Calculations on ZrSnTe in P4/nmm with r2SCAN+rVV10 yield a smallest principal value of the plasma frequency tensor of 0.83 eV, a maximum plasma frequency over all directions of 2.75 eV, an ω_p (E ∥ a) of 2.75 eV, a Drude plasma frequency for E ∥ b of 2.75 eV, a plasma frequency for light polarized along c of 0.83 eV and a root mean square Fermi velocity of 4.93 10⁵ m/s.